SrRuTeO6 (space group P312), at 20 GPa by r2SCAN+SOC -> largest spin moment on one atom 1.490 μB, largest orbital moment on one atom, in size 0.027 μB
BaCo2F6 (space group P-31m), +2.4% uniaxial strain along [11-20], other dimensions held by GGA-PBEsol -> largest spin moment on one atom 2.631 μB, energy relative to the unstrained cell 2.252 meV/atom, uniaxial stress, positive in tension 1.963 GPa
gadolinium orthovanadate (GdVO4) (space group P4/nbm), -1% uniaxial strain along [110] by HSE -> largest spin moment on one atom 6.957 μB, energy relative to the unstrained cell 0.556 meV/atom, uniaxial stress, positive in tension -1.479 GPa
AcCuF6 (space group C2/m) by LDA -> largest spin moment on one atom 1.039 μB
Ba2CrSbO6 (space group Fm-3m) by TASK -> largest spin moment on one atom 2.853 μB
HfNb2MoO6 (space group R3) by r²SCAN (remark: doubtful: two programs disagree under PBEsol) -> largest spin moment on one atom 0.959 μB
EuFCl (space group P4/nmm) by PBEsol+U -> largest spin moment on one atom 6.747 μB
spinel nickel orthogermanate, at 4 GPa by HSE12s -> largest spin moment on one atom 1.788 μB; vs experimental value: Ni2GeO4 (spinel, Fd-3m) at ambient pressure: ordered moment 2.2 μB (for Ni, neutron diffraction)
KTiF2Cl2 (space group P4/mmm) by HSE -> largest spin moment on one atom 0.909 μB
MgVO3 (space group Cmcm), -3% uniaxial strain along [001] by PBEsol+U -> largest spin moment on one atom 1.034 μB
RbCrF6 (space group R-3), -1.2% biaxial strain in the (0001) plane by mBJ -> largest spin moment on one atom 0.819 μB
MgV2Cl6 (space group C2/m) by HSE06+D3(BJ) (remark: not the ground state) -> largest spin moment on one atom 2.633 μB
EuMn2P2 (space group P-3m1), on the lattice of EuMn2As2 by HSE12s -> largest spin moment on one atom 7.054 μB
MgMn3SeSTe2 (space group Pm), on the lattice of MgCd3SeSTe2 by LDA -> largest spin moment on one atom 4.833 μB
MgCuF4 (space group P2_1/c) by GGA-PBEsol -> largest spin moment on one atom 0.736 μB
Sr2MnSnO6 (space group I4/m) by HSE -> largest spin moment on one atom 2.731 μB